Q: What does rev-vdW-DF2//r²SCAN+rVV10 give for the reaction MoCl5 → MoCl4* + Cl* at a full inhibitor layer of HCOOH (bound by HCOOH → CHO2* + ½ H2; 7.2 per nm²), less one molecule per cell, on clean molybdenum (110) surface (1.54 nm² cell) (remark: not checked against measurements; a product has no bond to the surface, and might desorb; the inhibitors move aside, over an unknown barrier)?
A: The reaction energy from the separated reactants to the adsorbed products is -1.55 eV.

Task: estimate the r²SCAN+rVV10//rev-vdW-DF2 result for the reaction Ru(C6H6)(chd)* → Ru(chd)* + C6H6* on Ru(0001) (chd: 1,3-cyclohexadiene) (remark: this method puts whole depositions too far uphill).
Answer: ΔrE for separately adsorbed species -2.71 eV

Task: estimate the rev-vdW-DF2 result for the TiF4* + Al* -> TiF3* + AlF* step on the Al-terminated Al3Ti(110) slab (remark: this method puts whole depositions too far uphill).
Answer: ΔrE for separately adsorbed species 0.52 eV

Task: estimate the rev-vdW-DF2 result for the reaction [CH3][N]1[Si]2[N]([CH3])[C]12[CH3]* → cyclo[C(CH3)N(CH3)SiN(CH3)]* on Ir(111) (remark: not checked against measurements).
Answer: ΔrE for separately adsorbed species 0.40 eV

Task: estimate the RPBE//rev-vdW-DF2 result for CH3NC(ads) → CH2NC(ads) + H(ads) on Ni-terminated δ-Ni2Si(100) (axes b < a < c) (remark: not checked against measurements).
Answer: ΔrE for separately adsorbed species 0.66 eV

Task: estimate the RPBE//r²SCAN+rVV10 result for the reaction Hf(MeCp)2Me2 → Hf(MeCp)2Me* + Me* (Hf(MeCp)2Me2 = dimethylbis(methylcyclopentadienyl)hafnium) on clean tungsten (110) surface (1.13 nm² cell) (remark: not checked against measurements).
Answer: ΔE_rxn (separated reactants → adsorbed products, surface annealed) -1.17 eV

Task: estimate the r²SCAN+rVV10//rev-vdW-DF2 result for the dissociation of adsorbed cyclo[CH(SiI2)CHCHCHCH] into adsorbed Cp and SiI2 on the Si-terminated C49-TiSi2(021) surface (lattice parameters a < c < b) (remark: not checked against measurements; an adsorbate has partly split).
Answer: ΔrE for separately adsorbed species -0.10 eV

Task: estimate the rev-vdW-DF2 result for the reaction Ti(N(CH3)2)(Cp)* → Ti(N(CH3)2)* + (Cp)* on Al-terminated γ-TiAl(110) (remark: this method puts whole depositions too far uphill).
Answer: ΔrE for separately adsorbed species 1.64 eV